DFT results

Task: estimate the LDA on r²SCAN+rVV10 geometries result for a hydrogen ion (proton) bound to O at the 180° ferroelectric domain wall on (010) in polar orthorhombic (Pca2₁) HfO$_2$ (with the tetragonal pattern reversed and the polar layers in register, which is locally Pbca, charge +1, defect at (0.25, 0.25, 0.25) of the non-polar parent's cell, 4-fold O site, one defect per 53 Å² of wall, wall moving with oxygen staying in its cation tetrahedron) (remark: not checked against measurements).
Answer: domain-wall motion barrier without the defect, for the same wall area 1.975 eV

Q: What does r²SCAN+rVV10 give for (La_Hf, V_O) defect pair at the 180° domain wall parallel to (100) in the polar orthorhombic Pca2₁ phase of Hf$_{0.5}$Zr$_{0.5}$O$_2$ (with the tetragonal pattern kept and the polar layers in register, cations ordered in planes that alternate along c, charge +1, defect at (0, 0, 0) and (0.25, -0.25, -0.25) of the non-polar parent's cell, 3-fold O site, one defect per 51 Å² of wall, wall moving with oxygen staying in its cation tetrahedron) (remark: not checked against measurements; depends on the cell's width)?
A: The domain-wall motion barrier without the defect, for the same wall area is 0.281 eV.

Task: estimate the r²SCAN+rVV10 result for Y in place of Hf at the head-to-tail 90° domain wall on (011) in polar orthorhombic (Pca21) Hf0.5Zr0.5O2 (a twin that exchanges b and c, by the operation (a,c,b), cations ordered in planes that alternate along a, charge -1, defect at (0, 0, 0) of the non-polar parent's cell, one defect per 75 Å² of wall, wall moving with oxygen staying in its cation tetrahedron) (remark: not checked against measurements).
Answer: domain-wall motion barrier without the defect, for the same wall area 0.067 eV

Q: What does r²SCAN+rVV10 give for (Al_Hf, V_O) defect pair at the 180° domain wall parallel to (100) in the polar orthorhombic Pca2₁ phase of Hf$_{0.5}$Zr$_{0.5}$O$_2$ (with the tetragonal pattern reversed and the polar layers in register, cations ordered in planes that alternate along c, charge +1, defect at (0, 0, 0) and (-0.25, -0.25, 0.25) of the non-polar parent's cell, 3-fold O site, one defect per 51 Å² of wall, wall moving with oxygen crossing the cation plane) (remark: not checked against measurements)?
A: The domain-wall motion barrier without the defect, for the same wall area is 0.112 eV.